## gaseous SnH2(C2H4), name: (ethylene)dihydridotin
ωB97M-V//ωB97X-D3(BJ) results
Sn 5p contribution to the orbital occupied by the extra electron in the fragmented anion: 100 %
rms radius of the added electron's orbital after fragmentation of the anion: 2.1 Å